Computed values

We ran HSE06 ΔSCF on an Al atom (bonded to 5 O at 1.81 to 1.98 Å; 5.6 Å into the amorphous Al2O3 from the interface) in a stack of amorphous HfO2/amorphous Al2O3 heterostructure (remark: atoms' shifts narrowly missed their lab check; one small model of the interface; the frozen core made Al's shifts 12% off in test molecules) and found that its core-level Al 2p binding-energy shift (relative to the mean line inside the amorphous Al2O3) is -0.12 eV.
We ran LAK + Boltzmann transport with a constant mean free path on Mo2As3 (C2/m) (r2SCAN structure, axes b < c < a) (remark: the same calculation in r2SCAN missed its lab check; so anisotropic that a polycrystal's value can lie far from the mean) and found that its apparent carrier density from the size of the mean Hall coefficient at 295 K is 0.987 ×10²² cm⁻³ and its Hall mobility at 295 K per nm of mean free path is 1.74 cm²/(V s).